Task: estimate the r²SCAN result for the F-decorated Σ17 (410)[001] symmetric tilt GB in face-centred cubic Cu (substituted for Cu, areal solute concentration 3.79 atoms/nm²) (remark: the solute changed the boundary's structure).
Answer: shortest F–Cu interatomic distance 2.12 Å, Bader charge of the F solute -0.77 e and dilation normal to the GB plane relative to the clean GB -0.07 Å